[r²SCAN+D3(BJ)+SOC] Ta₃Cu₂ (I4/mmm, no. 139), W_{Ta} center (14-fold site), 6.67% W doping: mean density of states in a window of roughly ±0.4 eV centred on E_F = 0.519 states/eV per atom
[DFT-PBEsol] SrCd₆Zn₄ (P6̄m2, no. 187): mean density of states in a window of roughly ±0.4 eV centred on E_F = 0.285 states/eV per atom
[DFT-HSE06] AuSn₃Te₄ (R3m, no. 160), neutral Cᵢ center, calculated in a cell of 32 atoms: mean density of states in a window of roughly ±0.4 eV centred on E_F = 0.335 states/eV per atom
[rev-vdW-DF2] CaPtIn₅ (P4/mmm, no. 123), Ge_{In} center (11-fold site), site fraction 1/20: mean density of states in a window of roughly ±0.4 eV centred on E_F = 0.372 states/eV per atom
[r²SCAN+D4] Ca₃Cu₄Ga₄ (I4̄3m, no. 217): mean density of states in a window of roughly ±0.4 eV centred on E_F = 0.417 states/eV per atom
[DFT-PBEsol] Y₃NbFe₈ (Cm, no. 8), neutral Nb_{Fe} center (site 1 of 4), calculated in a cell of 36 atoms: mean density of states in a window of roughly ±0.4 eV centred on E_F = 0.938 states/eV per atom, spin polarization ratio near the Fermi energy = -12.30 %, M_tot per cell = 32.62 μB, maximum atom-resolved spin moment = 1.871 μB
[DFT-HSE06] TaVW₄ (P4/mmm, no. 123), neutral Va_{W} center (next to 4 Ta, 1 V and 9 W), calculated in a cell of 24 atoms: mean density of states in a window of roughly ±0.4 eV centred on E_F = 0.513 states/eV per atom
[optB88-vdW] Mo6PtAl (P-4m2), neutral Mo-on-Pt antisite, 32-atom cell: mean density of states in a window of roughly ±0.4 eV centred on E_F = 0.726 states/eV per atom
[r²SCAN+D3(BJ)-ATM] Mg₃Zn₈Sn (P3m1, no. 156), neutral Mg_{Zn} center (site 2 of 4), calculated in a cell of 36 atoms: mean density of states in a window of roughly ±0.4 eV centred on E_F = 0.274 states/eV per atom
[DFT-PBEsol] Mn₂Rh₆B (Fm3̄m, no. 225), neutral Bᵢ center, calculated in a cell of 36 atoms: mean density of states in a window of roughly ±0.4 eV centred on E_F = 0.965 states/eV per atom, spin polarization ratio near the Fermi energy = 43.70 %
[DFT-r2SCAN] NbMoO₅ (P4/nmm, no. 129), F_{O} center (next to 1 Nb), site fraction 1/20: mean density of states in a window of roughly ±0.4 eV centred on E_F = 0.354 states/eV per atom
[BLYP+SOC] NbCr₄Ga (F4̄3m, no. 216), neutral Cr_{Ga} center, calculated in a cell of 24 atoms: mean density of states in a window of roughly ±0.4 eV centred on E_F = 0.828 states/eV per atom, M_tot per cell = 1.571 μB, maximum atom-resolved spin moment = 1.697 μB, largest orbital moment magnitude on any atom = 0.051 μB
[DFT-HSE06] Rh₂Cu₂Zn₃ (R3̄m, no. 166), Ru_{Rh} center, 25% Ru doping: mean density of states in a window of roughly ±0.4 eV centred on E_F = 0.447 states/eV per atom
[optB88-vdW] CaYPd₅Ge₂ (P4/mmm, no. 123): mean density of states in a window of roughly ±0.4 eV centred on E_F = 0.489 states/eV per atom
[vdW-DF3-opt1] MoPd₉Ag₂ (P4/mmm, no. 123), Au_{Pd} center (site 1 of 4), site fraction 1/18: mean density of states in a window of roughly ±0.4 eV centred on E_F = 1.002 states/eV per atom
[DFT (LDA)] inverse perovskite Ca₃TlN, neutral Ca_{Tl} center, calculated in a cell of 40 atoms (remark: doubtful): mean density of states in a window of roughly ±0.4 eV centred on E_F = 0.644 states/eV per atom
[DFT (LDA)] SrCa₃Zn₈ (P3m1, no. 156), neutral Hᵢ center, calculated in a cell of 36 atoms: mean density of states in a window of roughly ±0.4 eV centred on E_F = 0.454 states/eV per atom
[DFT (LDA)] Sn₂Ge₃ (Cm, no. 8), neutral Sn_{Ge} center (site 2 of 6), calculated in a cell of 30 atoms: mean density of states in a window of roughly ±0.4 eV centred on E_F = 0.068 states/eV per atom
[r²SCAN+D3(BJ)] ZrTiV₂N₄ (R3̄m, no. 166), B_{N} center (next to 3 Ti and 3 Zr), 4.17% B doping (remark: doubtful: the cells may differ in a second way, such as a distortion that only some of them made, so their differences needn't come from the stated change): mean density of states in a window of roughly ±0.4 eV centred on E_F = 0.532 states/eV per atom
[r²SCAN+rVV10+SOC] NbW2S3Te3 (Cm), N substituting for S (site 2 of 3), 1 in 9: mean density of states in a window of roughly ±0.4 eV centred on E_F = 0.367 states/eV per atom
[DFT-HSE06] six-layer hexagonal barium ruthenate, Ti_{Ru} center (site 2 of 2), site fraction 1/6 (remark: doubtful: the cells may be in different spin or electronic states, so their differences needn't come from the stated change): mean density of states in a window of roughly ±0.4 eV centred on E_F = 0.088 states/eV per atom
[DFT-PBEsol] rock-salt lutetium bismuthide (Fm3̄m, no. 225): mean density of states in a window of roughly ±0.4 eV centred on E_F = 0.170 states/eV per atom
[HSEsol] Zr₂C (dizirconium carbide) (C2/m, no. 12), Cl_{C} center, site fraction 1/12: mean density of states in a window of roughly ±0.4 eV centred on E_F = 0.501 states/eV per atom
[r²SCAN+D3(BJ)-ATM] MgTiZn₂ (P4/mmm, no. 123): mean density of states in a window of roughly ±0.4 eV centred on E_F = 0.519 states/eV per atom